formula  system  theory  remark  Hf 4f7/2 binding energy (referenced to the vacuum level of the adsorbate-free surface, calibrated to one measured line) [eV]
hydroxylated monoclinic HfO2(-111), with 2.3 terminal OH and 2.3 bridging OH per nm²  surface Hf atom (bonded to 6 O, and to O of the adsorbate; 1.6 Å below the adsorbate-free surface's top heavy atom) beside the adsorbed product of the step O-Hf(MeCp)2(OMe)* + H2O → O-Hf(MeCp)2(OH)* + MeOH (earlier: Hf(MeCp)2Me(OMe) binds at O-H and loses Me as CH4), coverage 0.76 per nm²  PBEsol ΔSCF on r2SCAN+rVV10 geometries  its lab check passed, but had no case like this; its calibration, in a metal, may not carry over; the product may have lower forms; less sure for a transition metal in a compound  21.10
amorphous SiO2 with 4.1 OH per nm²  Hf atom (in C3H9HfNO; bonded to O and N, and to 2 O of the surface) of the adsorbed product of the step (O)2Hf(NEtMe)2* + H2O → (O)2Hf(NEtMe)(OH)* + HNEtMe (earlier: Hf(NEtMe)4 binds at O-H and loses NEtMe as HNEtMe, then the grafted group loses NEtMe as HNEtMe to another O-H), coverage 0.69 per nm²  PBEsol ΔSCF on r2SCAN+rVV10 geometries  its lab check passed, but had no case like this; one small patch, and a learned potential made the glass; the surface is metastable, as it has a lower form; its calibration, in a metal, may not carry over; the product may have lower forms; less sure for a transition metal in a compound  21.77